Simulation summary

crystal	symmetry	system	method	remark	result
wurtzite SiC	-	wurtzite starting geometry	DFT-PBE	-	energy relative to the P3m1 structure 2.72 meV/atom
AgInBr4	P3m1, no. 156	-	r2SCAN+D4	-	density of states within about 0.2 eV of the Fermi level 0.876 states/eV per atom
HgZnTe2	R3m, no. 160	-	Stillinger-Weber (force field)	-	volume 30.9 Å³ per atom
InGaAl2Se6	R3, no. 146	-	PET-MAD-S 1.6 (machine-learned potential)	-	shear modulus (Hill average) 29.29 GPa; Young's modulus (Hill average) 77.82 GPa; elastic constant C11 125.8 GPa; elastic constant C12 61.67 GPa; elastic constant C13 45.31 GPa; elastic constant C33 124.8 GPa
BiSbTe3	-	two-dimensional (2D) nanosheet	DFT-PBE	-	ionization potential 5.22 eV
NiSi2	Fm-3m	-2.4% biaxial strain in the (110) plane	DFT (LDA)	doubtful	mean in-plane stress, positive in tension -6.247 GPa
delafossite CuRhO2	-	+2.4% equibiaxial strain in (0001)	PET-OMAD-S (machine-learned potential)	-	energy relative to the unstrained cell 6.998 meV/atom; mean in-plane stress, positive in tension 3.951 GPa
Ga2Al3As5	R3m, no. 160	-	PET-OMAD-S (machine-learned potential)	without LO-TO splitting	highest zone-center phonon frequency 372 cm⁻¹
PbSi4C3Ge2	I-4m2, no. 119	in the SnSi4C3Ge2 lattice	GFN1-xTB (tight binding)	-	density of states within about 0.2 eV of the Fermi level 0.070 states/eV per atom
NaMgBi	P4/nmm, no. 129	-	DFT-PBEsol	-	elastic constant C33 46.22 GPa; elastic constant C44 10.75 GPa; Poisson's ratio (Hill average) 0.270; longitudinal speed of sound in a polycrystal 2.995 km/s; transverse speed of sound in a polycrystal 1.682 km/s; elastic Debye temperature 182.4 K
AgHg2GaS4	Pmn21, no. 31	-	DFT-PBEsol	-	formation energy -0.34 eV per atom
galena (PbS)	-	uniaxially strained by +2.4% along [111]	DFT-PBE	-	energy relative to the unstrained cell 2.581 meV/atom; uniaxial stress, positive in tension 1.328 GPa